Calculated properties

Formula, Symmetry, Case, Functional, Remark, Result, experiment
Zr2Fe3Ge, P63/mmc, -, r2SCAN, doubtful, volume 15.1 Å³ per atom, -
ordered Sn₀.₅Ge₀.₂₅Si₀.₂₅, P4̄m2, -0.5% uniaxial strain along [110], r2SCAN, -, mean transverse strain 0.146 %, -
L12 FeNi₃, Pm3̄m, -, r2SCAN, -, density of states within about 0.2 eV of the Fermi level 0.600 states/eV per atom; mean Fermi velocity 3.814 10⁵ m/s; spin polarisation near the Fermi level -58.01 %; largest spin moment on one atom 3.191 μB, "ordered moment = 2.97 μB (Cu3Au type, for Fe, ordered, neutron diffraction)"
Ge3SiO8, Immm, -1.2% uniaxial strain along [100], PBE, -, lattice constant a 5.638 Å; lattice constant b 6.280 Å; lattice constant c 6.298 Å; density 5.570 g/cm³; mean distance to the nearest neighbour 1.838 Å; shortest distance from Si to its first shell of neighbours 1.786 Å, -